Calculated properties

At the r2SCANh level, Mg7ZnGe8As12P4 (No. 1) shows a calculated energy gap including spin-orbit interaction of 1.78 eV, a ρ_calc of 4.05 g cm⁻³ and an E_hull (compound itself excluded from the hull) of 16 meV atom⁻¹.
According to r2SCANh, Ag8Zn15Al8SnO32 (No. 82) has a calculated energy gap including spin-orbit interaction of 1.46 eV, a ρ_calc of 5.71 g cm⁻³ and an E_hull (compound itself excluded from the hull) of 143 meV atom⁻¹.
At the B3LYP level, KAu31S16 (No. 166) shows a calculated energy gap including spin-orbit interaction of 2.92 eV, a ρ_calc of 8.57 g cm⁻³ and an E_hull (compound itself excluded from the hull) of 11 meV atom⁻¹.
According to HSE06, Ga8P8PoSe31 (No. 1) has a calculated energy gap including spin-orbit interaction of 1.75 eV.
At the HSE06 level, Sr11Lu24HgO48 (No. 44) shows a calculated energy gap including spin-orbit interaction of 3.75 eV.
According to HSE06, Cu4Rh3Sb(SO4)8 (No. 12) has a calculated energy gap including spin-orbit interaction of 1.77 eV, a ρ_calc of 3.64 g cm⁻³ and an E_hull (compound itself excluded from the hull) of 68 meV atom⁻¹.
According to HSE06, Al8SbAs7 (No. 216) has a calculated energy gap including spin-orbit interaction of 1.50 eV.
According to r2SCANh, Mg7Hg4Zn4SnS16 (No. 82) has a calculated energy gap including spin-orbit interaction of 0.93 eV, a ρ_calc of 4.19 g cm⁻³ and an E_hull (compound itself excluded from the hull) of 67 meV atom⁻¹.
At the HSEsol level, Cu12Nb3SbTe16 (I-43m) shows a calculated energy gap including spin-orbit interaction of 0.46 eV, a ρ_calc of 6.39 g cm⁻³ and an E_hull (compound itself excluded from the hull) of 46 meV atom⁻¹.
According to HSE06, barium phosphide (Ba3P2) (No. 122) has a calculated energy gap including spin-orbit interaction of 0.75 eV, a ρ_calc of 4.42 g cm⁻³ and an E_hull (compound itself excluded from the hull) of -29 meV atom⁻¹.
According to r2SCANh, Ba4MgSn11O16 (No. 6) has a calculated energy gap including spin-orbit interaction of 2.52 eV, a ρ_calc of 5.68 g cm⁻³ and an E_hull (compound itself excluded from the hull) of 105 meV atom⁻¹.
According to r2SCANh, Ag4In4(TeO4)(SeO4)7 (No. 8) has a calculated energy gap including spin-orbit interaction of 2.24 eV, a ρ_calc of 4.89 g cm⁻³ and an E_hull (compound itself excluded from the hull) of 28 meV atom⁻¹.
At the HSEsol level, Mg3Cd8SnTe12 (P1) shows a calculated energy gap including spin-orbit interaction of 1.00 eV, a ρ_calc of 5.27 g cm⁻³ and an E_hull (compound itself excluded from the hull) of 45 meV atom⁻¹.
At the r2SCANh level, Lu12NbSb3O28 (C2/m) shows a calculated energy gap including spin-orbit interaction of 4.11 eV, a ρ_calc of 9.04 g cm⁻³ and an E_hull (compound itself excluded from the hull) of 9 meV atom⁻¹.
At the r2SCANh level, Mg15CdSe8S8 (No. 42) shows a calculated energy gap including spin-orbit interaction of 3.74 eV, a ρ_calc of 2.89 g cm⁻³ and an E_hull (compound itself excluded from the hull) of 30 meV atom⁻¹.
According to HSE06, TiGe16Si15S48 (No. 1) has a calculated energy gap including spin-orbit interaction of 2.31 eV.
At the r2SCANh level, TlCu23Ta8Se32 (No. 111) shows a calculated energy gap including spin-orbit interaction of 1.21 eV, a ρ_calc of 6.14 g cm⁻³ and an E_hull (compound itself excluded from the hull) of 37 meV atom⁻¹.
According to r2SCANh, TlGa31O48 (No. 1) has a calculated energy gap including spin-orbit interaction of 3.68 eV, a ρ_calc of 6.91 g cm⁻³ and an E_hull (compound itself excluded from the hull) of 91 meV atom⁻¹.
According to HSE06, PbZn15Ta8N24 (No. 1) has a calculated energy gap including spin-orbit interaction of 2.29 eV, a ρ_calc of 7.88 g cm⁻³ and an E_hull (compound itself excluded from the hull) of 57 meV atom⁻¹.
According to r2SCANh, Be8Ge7CAs4P12 (No. 1) has a calculated energy gap including spin-orbit interaction of 1.47 eV, a ρ_calc of 3.81 g cm⁻³ and an E_hull (compound itself excluded from the hull) of 87 meV atom⁻¹.
At the r2SCAN level, LiAg16Cu7P8S32 (No. 82) shows a calculated energy gap including spin-orbit interaction of 1.53 eV.
According to r2SCANh, MnSn15O32 (Fmmm) has a calculated energy gap including spin-orbit interaction of 2.99 eV, a ρ_calc of 6.90 g cm⁻³ and an E_hull (compound itself excluded from the hull) of 12 meV atom⁻¹.
At the r2SCANh level, Ba8Sr8Ti15SiO48 (No. 107) shows a calculated energy gap including spin-orbit interaction of 3.08 eV, a ρ_calc of 5.63 g cm⁻³ and an E_hull (compound itself excluded from the hull) of 24 meV atom⁻¹.
According to r2SCANh, BaMg26Se27 (Fm-3m) has a calculated energy gap including spin-orbit interaction of 2.98 eV, a ρ_calc of 4.25 g cm⁻³ and an E_hull (compound itself excluded from the hull) of 40 meV atom⁻¹.